Calculated properties

We ran LDA on tetragonal V<sub>2</sub>PdCu [No. 123] and found that its density of states within about 0.2 eV of the Fermi level is 1.016 states/eV per atom and its mean Fermi velocity is 3.376 10⁵ m/s.